When ScLi3Cl6 (space group C2/m) is calculated with HSE06, the calculated band-gap energy is 5.36 eV. When CuKRb2Cl6 (space group P21/c) is calculated with r2SCAN+rVV10, the average volume per atom is 28.2 Å³/atom. We ran r2SCAN+U+V on MoClF2 (space group I41/amd) (element: Mo) and found that its mean Hubbard parameter U from r2SCAN linear-response calculations is 4.02 eV and its average intersite interaction V with the ligands from r2SCAN linear-response theory is 1.07 eV. When Fe2KF6 (space group Imm2) is calculated with r2SCAN+U, the density is 3.43 g cm⁻³ and the formation energy with respect to competing phases is 13 meV per atom.